Computed values

- low-density non-crystalline InGaZnO4 (mass density 4.75 g/cm³), Ga atom (bonded to 4 O; 3.92 Å from the defect) at interstitial H (charge -1; as H on metal; nearest metals Zn at 1.7 Å, In at 2.2 Å, In at 2.2 Å, Ga at 2.9 Å and In at 3.3 Å): r2SCAN (remark: such values missed their lab check; a learned potential made the glass; usually not the lowest form at this charge; includes a lasting rearrangement of the glass) C_Q (e²qQ/h) of ⁷¹Ga 12.7 MHz, EFG asymmetry parameter η 0.38